Simulation summary

DD-PBE0 + transition-state theory with r2SCAN prefactors gives F_O in a-InGaZnO4 (cooling rate 270 K/ps) (averaged over sites) (remark: a learned potential made the glass; not checked against measurements; a lower hop is often missed; one hop doesn't show how mobile it is; leaves out hops that are too fast for the theory, which lowers the mean) a log₁₀(k/s⁻¹) for the lowest-barrier F hop to another site, q = +1, 100 °C of -5.8, a log₁₀(k/s⁻¹) for the lowest-barrier F hop to another site, q = +1, 250 °C of -0.4 and a log₁₀(k/s⁻¹) for the lowest-barrier F hop to another site, q = +1, 400 °C of 2.7.